Calculated properties

Crystal  Symmetry  System  Functional  Remark  Result
stishovite (SiO2)  P42/mnm  H substituting for O, 6.25% H  r²SCAN  -  net magnetic moment of the simulation cell (spin only) 1 μB; maximum local spin moment 0.206 μB
Ag3Cu  P4/nmm, tetragonal  gold incorporated on the silver sublattice (Au_Ag) (site 3 of 3), substituted fraction x = 1/24  PET-OMat-S (machine-learned potential)  -  ΔE_sub -0.32 eV
ScBiRu2O6  R3, rhombohedral  neutral oxygen vacancy defect (Vac_O) (3-fold site), 30-atom supercell  DFT-LDA  doubtful: the average over energy may be far from the value at the Fermi level itself, and can even change the other way  density of states N(E) averaged over approximately EF ± 0.4 eV 0.688 states/eV per atom
Li5NBr2  Immm, orthorhombic  (010) surface plane, 14.9 Å thick  GGA-PBEsol  -  surface energy 0.40 J/m2
Fe4IrAl5  -  thin (110)-oriented layer, approximately 8 Å thick, with Ga on the outermost Al sites  GGA-PBEsol  -  average nearest-neighbor distance 2.488 angstrom; thickness excluding van der Waals radii 6.662 angstrom; distance from a substituent to the closest unsubstituted atom of the slab 2.467 angstrom
NbW2Rh3Al6  Cmmm, orthorhombic  -  r²SCAN  -  bulk modulus 190 GPa
YRh2Sn  I4/mmm, tetragonal  (100) surface plane, 8.9 Å thick  TM  -  calculated energy gap 0.00 eV
Zr2TaSnSe8  Pm  sheet, 1 layer  HISS  -  calculated energy gap 0.00 eV
TiPt3S8  P-3m1  neutral S vacancy (site 2 of 4), 48-atom cell, from the pure elements  rVV10  -  formation enthalpy 1.89 eV
Ag3NbSe2Te2  Cmm2, orthorhombic  neutral native niobium interstitial (Nb_i), 32-atom supercell  GGA-PBEsol  -  net magnetic moment of the simulation cell (spin only) 1 μB; maximum local spin moment 0.431 μB
CrFeSi  F-43m, cubic  (110) surface plane, 5.6 Å thick  r2SCAN+SOC  doubtful  maximum local spin moment 2.941 μB; largest magnitude of the atomic orbital moment μL 0.025 μB
K2PbO2  P-1  F substituting for O (site 1 of 4), 1 in 16  DD-r2SCANH  doubtful  calculated maximum gap around the Fermi energy 2.274 eV
ordered BaAl2Si1.5Ge0.5  P-4m2, tetragonal  neutral silicon vacancy defect (Vac_Si) (5-fold site), 30-atom supercell  MS0  -  density of states N(E) averaged over approximately EF ± 0.4 eV 0.349 states/eV per atom
RhCo  P-3m1, trigonal  -  DFT-LDA  -  density of states N(E) averaged over approximately EF ± 0.2 eV 1.368 states/eV per atom; spin polarization near the Fermi level -18.20 %; maximum local spin moment 1.613 μB
ordered In0.8Ga0.2P0.8As0.2  I-4m2, tetragonal  -  GGA-PBEsol  -  bulk modulus 67 GPa
Bi4Si3O12  I-43d  -  HSE  doubtful: it includes the strain energy of another functional's geometry  ΔEf -2.04 eV atom⁻¹
zinc-blende CdS  -  selenium incorporated on the sulfur sublattice (Se_S), substituted fraction x = 1/16  DFT-LDA  -  ΔE_sub 0.60 eV
Sr2AgPdNi8  P-6m2, hexagonal  -  GGA-PBEsol  doubtful  total magnetic moment per atom 0.29 Bohr magnetons per atom
CaCuO2  Cmmm  -  HSE  -  volume per atom 11.7 Å3/atom
Ra2Si  Fm-3m, cubic  (110) surface plane, 11.4 Å thick  r²SCAN  -  surface energy 0.44 J/m2
cubic Mg2Ge  -  -  r²SCAN  -  volume per atom 21.5 Å3/atom
ordered In0.4Ga0.4Al0.2Sb  I-4m2, tetragonal  zinc incorporated on the gallium sublattice (Zn_Ga), substituted fraction x = 1/6  r²SCAN  -  cell parameter a 4.452 angstrom; unit cell dimension c 31.58 angstrom; ⟨d⟩ from the doped site to its 4 NNs 2.646 angstrom; change in average atomic volume -0.345 %
NaSe  P63/mmc, hexagonal  antimony incorporated on the selenium sublattice (Sb_Se), substituted fraction x = 1/16  optB88-vdW  doubtful: it includes the strain energy of another functional's geometry  ΔE_sub 1.67 eV
NiF3  -  thin (11-20)-oriented layer, approximately 10 Å thick, with Br on the outermost F sites  GGA-PBEsol  -  total magnetic moment per atom 0.41 Bohr magnetons per atom
MgSc3Zn  Cmcm, orthorhombic  (001) surface plane, 9.4 Å thick  r²SCAN  -  surface energy 1.14 J/m2
Na3Ba3PBi2  P-62m, hexagonal  (10-10) surface plane, 14.5 Å thick  MACE-MPA-0 (machine-learned potential)  -  surface energy 0.52 J/m2
Ni5GaBi  P4/mmm  In substituting for Bi, 1 in 4  MACE-MPA-0 (machine-learned potential)  -  ΔE_sub -0.26 eV
Cs2N3Br  P4/mbm, tetragonal  -  r²SCAN  doubtful  mh* (harmonic average over directions) 3.363 m₀
Zr2Ni2GeSb  I-42d, tetragonal  -  GGA-PBEsol  -  lowest zone-center optical phonon frequency (negative if imaginary) 99.07 cm-1
NiCuAl3  P3m1  neutral Cu-on-Al antisite (next to 6 Al, 3 Cu and 3 Ni), 30-atom cell, from the pure elements  r²SCAN  -  formation enthalpy 0.72 eV
TiPdSi  Pnma  (110) surface, 9.7 Å film  GGA-PBEsol  -  surface energy 2.37 J/m2
Pd5AuAl6  P2/m, monoclinic  neutral gold-on-palladium antisite defect (Au_Pd) (site 2 of 3), 24-atom supercell  SCAN  -  density of states N(E) averaged over approximately EF ± 0.4 eV 0.240 states/eV per atom